DFT results

bare Cu(111), reaction C4H4N* + H2O → pyrrole + OH* at a full inhibitor layer of pyrrole (bound by pyrrole → C4H4N* + ½ H2; 4.0 per nm²), 1.48 nm² cell, gas at 10 Pa by transition-state theory on optB88-vdW//r²SCAN+rVV10 (remark: r2SCAN+rVV10 missed its lab check on layers' densities and losses; other bonds change too) => Arrhenius activation energy of desorption of the gaseous product (250 °C) 0.90 eV, log10 of the rate constant of desorption of the gaseous product in s⁻¹ (250 °C) 9.3
wurtzite GaN [P6<sub>3</sub>mc], fluorine–arsenic defect pair (F<sub>N</sub>–As<sub>N</sub>), most stable geometry for each charge state by r2SCAN (remark: not checked against measurements) => lowest principal value of the elastic dipole (positive if it expands the crystal) (charge +2, Fermi level at the valence band top) 22.6 eV, middle principal value of the elastic dipole (positive if it expands the crystal) (charge +2, Fermi level at the valence band top) 31.0 eV, highest principal value of the elastic dipole (positive if it expands the crystal) (charge +2, Fermi level at the valence band top) 33.7 eV
O-deficient, Sr-doped monoclinic HfO<sub>2</sub> (P21/c), 6.25% of cation sites holding Sr and 3.12% of O sites empty for charge neutrality, epitaxially strained to the (111) plane of the polar phase at 0% biaxial strain, in its own lowest-energy orientation, single Hf<sub>30</sub>Sr<sub>2</sub>O<sub>62</sub> SQS by r2SCAN (remark: not checked against measurements; the monoclinic phase is strongly distorted) => mean static permittivity (at fixed strain) 22.7, static permittivity normal to the film (at fixed strain, with its long axis at about 55° to the film's normal, its twofold axis at about 55° to the film's normal and the normal within its acute angle) 19.1, mean optical permittivity 4.42, lowest principal static permittivity (at fixed strain) 16.8, middle principal static permittivity (at fixed strain) 21.5, highest principal static permittivity (at fixed strain) 29.7
hydroxylated α-Al2O3(0001), with 15.3 bridging OH per nm², reaction O-H* + Hf(NEtMe)4 → O-Hf(NEtMe)3* + HNEtMe (first ligand exchange), 1.37 nm² cell by ωB97M-V//r²SCAN+rVV10 (remark: r2SCAN+rVV10 missed its lab check on barriers; includes a rearrangement after desorption) => overall barrier (largest rise from any state to a later one, desorption included) 0.51 eV
the gas-phase dissociative electron attachment e⁻ + HfH(NMe2) → HfH + NMe2⁻ by PBE0-D3(BJ)//ωB97X-D3(BJ) (remark: not checked against measurements; the spin-orbit correction may lower a closed shell slightly too much) => thermochemical threshold energy at 0 K 3.68 eV
amorphous InGaZnO<sub>4</sub>, O atom (bonded to 1 In, 1 Ga and 1 Zn; to 1 In, 1 Ga and 2 Zn without the defect; 3.62 Å from the defect) at interstitial H (charge -1; as a hydroxyl; nearest metals Zn at 2.4 Å, Ga at 2.5 Å, Ga at 2.5 Å, In at 2.7 Å and Zn at 3.2 Å) by HSE06 on r²SCAN geometries (remark: such values missed their lab check; a learned potential made the glass; metals trap two of the electrons, and in HSE06 such forms are almost never as stable as charge +1; includes a lasting rearrangement of the glass) => quadrupole coupling C_Q of ¹⁷O -3.21 MHz
layered hexagonal (held flat) Al0.83Sc0.17N with Lu on 2.08% of the cation sites, stress-free, one quasi-random Al39Sc8LuN48 cell by r2SCAN (remark: not checked against measurements) => energy relative to the wurtzite phase 152.9 meV per formula unit
As vacancy close to the interface between Al<sub>2</sub>O<sub>3</sub> and the cation-terminated (001) surface of In<sub>0.5</sub>Ga<sub>0.5</sub>As, 4.8 Å into the In0.5Ga0.5As from interface 2, the lower cation-terminated (001) face of In0.5Ga0.5As against Al2O3, at a site bonded to 2 Ga + 2 In, Fermi level at the VBM of In0.5Ga0.5As, against grey As by HISS (remark: one site in one model; includes a wider rearrangement of the stack; not checked against measurements) => formation energy (charge -2) 5.68 eV
precursor complex of the gas-phase Ru(C<sub>6</sub>H<sub>6</sub>) + C<sub>6</sub>H<sub>5</sub>OH reaction yielding RuH(OC<sub>6</sub>H<sub>5</sub>)(C<sub>6</sub>H<sub>6</sub>), triplet; second reactant: a molecular model of a phenolic hydroxyl; surface modeled: an oxidised carbon mask, or a resist by PBE0-D3(BJ)//ωB97X-D3(BJ) (ωB97X-V for some structures) (remark: not checked against measurements) => enthalpy at 298 K relative to the separated reactants -115.9 kJ/mol
diamond cubic Si, iron interstitial (Fe<sub>i</sub>), charge 0, spin 1, about Td symmetry, nucleus: Si with 4 Si at 2.35 to 2.38 Å and 1 Fe at 2.74 Å, 2.74 Å from the atom with the most spin, mean of 6 alike by HSE06 (remark: the isotropic part lacks core polarization) => principal ²⁹Si hyperfine value (smallest in size) -3.70 MHz, principal ²⁹Si hyperfine value (middle in size) -7.11 MHz, principal ²⁹Si hyperfine value (largest in size) -7.67 MHz
clean RuAl(110), O atom (in C2CoNO3; bonded to C, and to Ru of the surface) of reacted Co(CO)3(NO) (split into C2CoNO3 (on Al and Ru) and CO (on Ru)), surface coverage 1.00 nm⁻² by r²SCAN ΔSCF on r²SCAN+rVV10 geometries (remark: not checked against measurements; other products may be lower) => core-level O 1s binding-energy shift (relative to O bonded to C in gaseous Co(CO)3(NO), after adding the adsorbate-free surface's work function) -4.47 eV, initial-state part of the O 1s shift (relative to O bonded to C in gaseous Co(CO)3(NO), after adding the adsorbate-free surface's work function) -1.04 eV, final-state (screening) part of the O 1s shift (relative to O bonded to C in gaseous Co(CO)3(NO), after adding the adsorbate-free surface's work function) -3.43 eV
gaseous InBr3(NCMe)⁻, doublet, in loosely held pieces, anion of: (acetonitrile)tribromoindium by ωB97X-D3(BJ) => shortest In-Br distance 2.566 Å, In-N distance 6.647 Å
a free-standing (011) film of 5 cation layers cut from polar orthorhombic (Pmn21) HfO2, indexed on a 3.4 × 5.1 × 3.8 Å cell, 1×2 cell, with 1 × (O²⁻ added on the positive face and O²⁻ taken off on the negative face) per 87 Å² cell by r²SCAN+rVV10 (remark: not checked against measurements; it may have no barrier to the lower form; only metastable) => effective coordination number in cation layer 1 (counted from the polarization's positive face) 6.0, effective coordination number in cation layer 2 (counted from the polarization's positive face) 6.5, effective coordination number in cation layer 3 (counted from the polarization's positive face) 6.7, effective coordination number in cation layer 4 (counted from the polarization's positive face) 6.8, effective coordination number in cation layer 5 (counted from the polarization's positive face) 5.7
the aqueous cleavage of the Si-H bond of Si(OSiH3)2(SiH3)-H (a cluster model of silicon's native oxide) by F⁻, 3 further explicit waters, etchant at 1 mol/L, associative path by ωB97M-V/SMD//B3LYP-D4 (remark: this method missed its lab check; the change with temperature is unreliable) => Gibbs energy barrier at 80 °C (largest rise from the reactants or any minimum reached first) 83.2 kJ/mol, log10 of the Eyring rate per bond in s⁻¹ (80 °C, 1 mol/L of etchant) 0.6
ZnO [P6<sub>3</sub>mc], mixed-type threading dislocation with Burgers vector a+c, Burgers vector 1/3⟨11-23⟩, line along [0001], glide plane (1-100), core structure: 5/7 ring, dipole array with cores 18 Å apart by r2SCAN (remark: not checked against measurements) => smallest bond angle (at the core) 82 degrees, largest bond angle (at the core) 139 degrees, lowest change in an atom's Voronoi volume from the bulk (at the core) -9.9 %, highest change in an atom's Voronoi volume from the bulk (at the core) 7.9 %
gas-phase negative ion formation via e⁻ + CoCl<sub>2</sub>(OH<sub>2</sub>) → CoCl(OH<sub>2</sub>) + Cl⁻ by CCSD(T)//ωB97X-D3(BJ) (remark: not checked against measurements) => thermochemical threshold energy at 0 K 0.28 eV